First-principles data

NH2(ads) → NH(ads) + H(ads) on the Mo(111) surface by harmonic transition-state theory on r2SCAN+rVV10//rev-vdW-DF2 (remark: the same calculation in rev-vdW-DF2 missed its lab check on barriers) => log10(kf/s⁻¹) at 200 °C 3.2, log10(kf/s⁻¹) at 300 °C 4.9, log10(kf/s⁻¹) at 400 °C 6.1, log10 of the backward rate constant in site⁻¹ s⁻¹ at 300 °C and unit coverages 1.3